- Ag2Al(101) surface (space group P4/nmm, no. 129), 11.1 Å thick layer: r2SCAN work function Φ 4.2 eV
- ordered In0.5Al0.5P0.5As0.5 (space group Cm, no. 8), neutral In_Al defect (next to 1 As and 3 P), pure-element reservoirs, 36-atom supercell: r2SCAN defect formation enthalpy ΔH_f 0.6 eV
- Ti3TaC2 (space group R-3m, no. 166), Ge_C defect (next to 6 Ti), 1 out of 8: r2SCAN+SOC D(E) averaged from about 0.4 eV below to about 0.4 eV above E_F 0.680 states/eV per atom
- Ti5Se4 (space group I4/m, no. 87), Nb_Ti defect (7-fold site), 1 out of 15: r2SCAN D(E) averaged from about 0.4 eV below to about 0.4 eV above E_F 0.689 states/eV per atom
- K2Po (space group Fm-3m), (111) surface, 14.3 Å film: WC (remark: doubtful: it includes the strain energy of another functional's geometry) γ_surf 0.1 J/m²
- Ni2InSn2, (100) film, about 9 Å thick ({100} on the underlying tetragonal axes), with Bi for the outermost Sn: r2SCAN work function Φ 4.1 eV
- Bi5SbS3Te6 (space group Cm, no. 8), two-dimensional structure, 2L: LDA (remark: doubtful) electron affinity χ 4.8 eV
- B-Ta2O5 (space group C2/c), Ga substituting for Ta, 8.33% Ga: HSE06 calculated width of the largest electronic gap close to E_F 2.049 eV, calculated E_LUMO − E_HOMO 2.049 eV, net spin magnetisation per cell 2 Bohr magnetons, maximum local spin moment 0.816 Bohr magnetons; vs expt.: undoped Ta2O5 (phase not stated): band gap 4.0 eV
- WSTe (space group R3m), sheet, 1 layer: r2SCAN+D3(BJ) (remark: doubtful) electron affinity χ 4.5 eV
- MoSi2-type Cr2Al, Ni_Cr defect, 1 out of 18: HSE06 energy of substitution -1.3 eV
- ZrNi2Si2 (space group P4/nmm), (100) surface, 7.6 Å film: WC work function Φ 4.4 eV
- YHfPt4Ga2 (space group P-6m2), (11-20) surface, 8.6 Å film: HISS (remark: doubtful: it includes the strain energy of another functional's geometry) γ_surf 1.8 J/m²
- CaSiF6 (space group R-3, no. 148), neutral V_Ca defect, periodic cell with 32 atoms: r2SCAN net spin magnetisation per cell 2 Bohr magnetons, maximum local spin moment 0.205 Bohr magnetons
- Sc2Mn2CSi2 (space group I4/mmm), (100) surface, 7.5 Å film: r2SCAN D(E) averaged from about 0.2 eV below to about 0.2 eV above E_F 0.601 states/eV per atom, spin polarisation in the vicinity of the Fermi level -19.10 %, maximum local spin moment 3.288 Bohr magnetons
- InSiTe3 (space group P-31m, no. 162), two-dimensional structure, 3L: HSE06+D3 calculated minimum direct energy gap 1.241 eV, hole effective mass (harmonic mean over directions) 0.301 m0
- Ta4W3 (space group R-3m, no. 166), vanadium dopant on a Ta site (next to 5 Ta and 3 W), 1 out of 16: r2SCAN+SOC energy of substitution 0.1 eV